First-principles data

ordered In1.5Ga0.5O3 [Ia-3, cubic], Va_O
functional: HSE06
remark: further charges may be stable
(2+/1+) charge transition level above the VBM: 2.53 eV
(2+/1+) charge transition level below the CBM: 0.22 eV
(1+/0) charge transition level above the VBM: 2.61 eV
(1+/0) charge transition level below the CBM: 0.13 eV

(0001)-oriented RuRh2Ba3O9 surface [R3m, rhombohedral], terminated by half a plane of Rh, with Ba beneath and, on the other side, terminated by half a plane of Rh, with 3 O beneath
functional: r2SCAN
mean surface excess energy per unit area: 1.41 J/m²
half the trace of the mean surface stress tensor (tensile positive): -0.5 N/m